DFT results

- Mg2MnTeO6 (No. 146): r²SCAN+U energy above hull 20 meV/atom, density 4.93 g/cm³, formation energy with spin-orbit coupling -2.194 eV/atom